First-principles data

AgV2O6 [P-1], (100) surface by DFT-r2SCAN => work function 6.64 eV
Ag1 In1 Sc1(30-31) surface [P-62m, hexagonal] by DFT-r2SCAN => work function 3.85 eV